compound & case & theory & remark & result \\
\hline
5-layer stack of H-MoTe2 in AbA BcB AbA CaC AbA stacking & stacking notation starts at the bottom, capitals mark anions & optB86b-vdW & not checked against measurements; sensitive to the choice of valence shells & E$_{b}$ per interface 24.93 meV/Å^2 \\
am-Ga$_{2}$O$_{3}$ & Ga atom (with a share of the trapped electrons; neighbours O at 1.94, 1.94, 1.96 and 2.10 Å; nearest metal Ga at 2.40 Å; 1.88 Å from the defect) at an O vacancy holding one H (charge -1; as H on metal; the missing O was bonded to 3 Ga; nearest metals Ga at 1.6 Å, Ga at 1.9 Å, Ga at 2.1 Å, Ga at 3.2 Å and Ga at 3.4 Å) & LAK on r2SCAN geometries & such values missed their lab check; a learned potential made the glass; metals trap two of the electrons & C_Q (e²qQ/h) of ⁷¹Ga 26.8 MHz; quadrupole asymmetry parameter η 0.35 \\
OH-covered monoclinic HfO$_{2}$($\bar{1}$11) (2.3 terminal OH nm⁻², 2.3 bridging OH nm⁻²) & band of the O-H stretch of OH bonded to Hf (one mode per cell) at the reacting site before the step O-H* + Si(nPr)Cl3 → O-Si(nPr)Cl2* + HCl, cell covering 1.3 square nanometres & rev-vdW-DF2 & - & average interatomic distance in the bonds that stretch 0.972 angstrom \\
non-crystalline Ga-Zn oxide of metal composition Ga:Zn = 1:1 & Zn atom (bonded to 4 O; 2.46 Å from the defect) at interstitial H (charge -1; as a hydroxyl; nearest metals Zn at 2.5 Å, Ga at 2.5 Å, Zn at 2.5 Å, Ga at 2.6 Å and Ga at 3.0 Å) & LAK on r2SCAN geometries & such values missed their lab check; a learned potential made the glass; metals trap two of the electrons; includes a lasting rearrangement of the glass; the sign means little, as η is near 1 & ⁶⁷Zn quadrupolar coupling constant C_Q 22.6 MHz \\
O vacancy with added NH near the interface of Al2SiO5 on GaN(0001) & 0.8 Å into amorphous Al$_{2}$SiO$_{5}$ from interface 1 (Ga face, (0001), of GaN) & hybrid DFT (HSE06) & one site in one model & net spin magnetic moment in charge state +2 0.00 μ_B \\
reaction Hf(N(CH3)2)4(NH)* → Hf(N(CH3)2)3(NH)* + N(CH3)2* on Hf/N-terminated HfN(100) & - & harmonic transition-state theory on RPBE//rev-vdW-DF2 & - & 200 °C forward rate constant, log10(k/s⁻¹) 8.6; 300 °C forward rate constant, log10(k/s⁻¹) 9.4; 400 °C forward rate constant, log10(k/s⁻¹) 10.0; log10 k$_{b}$ (s⁻¹ per site, unit coverages) at 300 °C -1.5 \\
yttrium adatom on rhodium (100) & - & r2SCAN+rVV10 & this method missed its lab check on barriers; the program warned about an electronic state & hopping diffusion barrier E$_{hop}$ along the lowest-barrier direction 0.503 eV \\
GaN(0001), with NH2 on three in four of the top Ga atoms and NH3 on the rest & etch step *Ga + *NH2 + HF(g) + HF(g) → *Ga-F + HF(g) + NH3(g) (HF turning NH2 into NH3, with a second HF as the proton's relay), 1.05 nm² cell & r2SCAN+rVV10 & the polar slab has an unscreened field & product-state Ga-F distance between the atoms intended to bond 3.60 angstrom \\
amorphous In-Ga-Zn oxide (In:Ga:Zn = 3:1:1) & In atom (bonded to 5 O; 3.84 Å from the defect) at an O vacancy holding one H (charge -1; as H on metal; the missing O was bonded to 2 In and 2 Zn; nearest metals Zn at 1.7 Å, In at 1.9 Å, Zn at 2.2 Å, In at 2.4 Å and Zn at 3.3 Å) & DFT (r2SCAN) & not checked against measurements; a learned potential made the glass; it may ionize in a larger cell; metals trap two of the electrons, and in HSE06 such forms are almost never as stable as charge +1; without the cell's charged background, about 0.2 eV higher per unit of positive charge; with the core hole its sign may differ & initial-state In 1s core-level shift (CLS) from the mean In binding energy in the defect-free film -0.31 eV; initial-state chemical shift of the In 1s XPS binding energy from the same atom's defect-free value 0.07 eV \\
TaBr* → Ta* + Br* on Al-terminated Al$_{3}$Ta(110) with 9.3 C/nm² precoverage & 1.4 nm² of surface per periodic cell & harmonic transition-state theory on RPBE//rev-vdW-DF2 & the surface itself rearranges; an adsorbed state may be short-lived; the layer has a lower arrangement that the search missed; the search may have missed a lower arrangement of the layer; may include a further rebuilding of the surface & 200 °C forward rate constant, log10(k/s⁻¹) -2.0; 300 °C forward rate constant, log10(k/s⁻¹) 0.5; 400 °C forward rate constant, log10(k/s⁻¹) 2.3 \\
bare Cu(100) & O atom (bonded to H and C, and to 2 Cu of the surface) of intact adsorbed iPrOH, coverage 0.99 per nm² & r2SCAN on r2SCAN+rVV10 geometries & - & ground-state Bader charge of O -1.20 e; final-state Bader charge of O, including the core-hole charge -0.86 e; adsorbate Bader electron gain in the core-hole state (overstates charge transfer) 0.45 \\
protonolysis reaction Mo(NH$_{2}$)$_{2}$F$_{4}$(g) + NH$_{3}$(g) → Mo(NH$_{2}$)$_{3}$F$_{3}$(g) + HF(g) & - & PW6B95-D3(BJ)//ωB97X-D3(BJ) & the same calculation in ωB97M-V missed its lab check on activation energies & Δ‡H at 298 K (singlet PES, referenced to separated reactants) 50.0 kJ/mol \\